First-principles data

[r2SCAN+rVV10] Cu6NbVTe8 in P-42m: Pugh's ratio B/G = 1.59, longitudinal wave velocity = 3.31 km/s, transverse acoustic velocity = 1.94 km/s, Debye velocity = 2.15 km/s, Debye temperature (ΘD) = 218 K, κph,min = 0.46 W/m·K
[r²SCAN] PbNbVO6 in P3: hole effective mass in the ab plane = 1.2 m0, hole effective mass along c = 1.0 m0